Calculated properties

We ran r2SCAN on the (041) face of Zr4N in Cmce and found that its vacuum work function is 3.81 eV.